Simulation summary

## Pd<sub>3</sub>AuBi<sub>6</sub>Sb<sub>2</sub> [R-3, rhombohedral]
r2SCAN+rVV10 results
theoretical band gap: 0.00 eV

## Rb2Sr2US6 [C2/m]
HSE06 hybrid DFT results
theoretical band gap: 2.44 eV

## C16H21NO2 [P21]
HSE06 hybrid DFT results
theoretical band gap: 4.88 eV

## ScPd<sub>7</sub>As<sub>2</sub> [I4/mmm, tetragonal]
r2SCAN meta-GGA results
theoretical band gap: 0.00 eV

## MgBeTe2 [I-42d]
GW (G₀W₀@r2SCAN) results
theoretical band gap: 3.53 eV

## NaAmO<sub>2</sub>(CO<sub>3</sub>) [P6<sub>3</sub>/mmc, hexagonal]
HSE06 hybrid DFT results
theoretical band gap: 2.23 eV

## LiSr<sub>2</sub>TcO<sub>6</sub> [P2<sub>1</sub>/c, monoclinic]
HSE06 hybrid DFT results
theoretical band gap: 2.31 eV

## La3BC3 [Cmcm]
HSE06 hybrid DFT results
theoretical band gap: 0.23 eV